First-principles data

Task: estimate the optB86b-vdW, from the elastic constants result for Cu₂GeSb₂S₆ (space group I4̄2m).
Answer: polycrystalline longitudinal sound velocity 3.40 km s⁻¹, polycrystalline transverse sound velocity 1.86 km s⁻¹ and Debye characteristic temperature from elastic data 208 K

Q: What does r2SCAN, from the elastic constants give for NbV3Pd8 (space group Pmmm)?
A: The polycrystalline longitudinal sound velocity is 5.27 km s⁻¹, the polycrystalline transverse sound velocity is 2.72 km s⁻¹ and the Debye characteristic temperature from elastic data is 365 K.

Q: What does r2SCAN, from the elastic constants give for AlSi₃C₃N (space group P3m1)?
A: The polycrystalline longitudinal sound velocity is 11.90 km s⁻¹, the polycrystalline transverse sound velocity is 7.40 km s⁻¹ and the Debye characteristic temperature from elastic data is 1109 K.

Q: What does r2SCAN+U, from the elastic constants give for Cs₃Na₂Mn₂F₉ (space group I4/mmm)?
A: The polycrystalline longitudinal sound velocity is 4.21 km s⁻¹, the polycrystalline transverse sound velocity is 2.21 km s⁻¹ and the Debye characteristic temperature from elastic data is 286 K.

Task: estimate the r2SCAN, from the elastic constants result for TiO₂ (titanium dioxide) (space group C2).
Answer: polycrystalline longitudinal sound velocity 4.82 km s⁻¹, polycrystalline transverse sound velocity 2.99 km s⁻¹ and Debye characteristic temperature from elastic data 384 K
As measured, TiO2 (rutile, P42/mnm) has a longitudinal speed of sound of 9.26 km/s (polycrystal, Hill average from single-crystal data), a transverse speed of sound of 5.14 km/s (polycrystal) and a Debye temperature of 778 K (295 K, calorimetric, specific heat).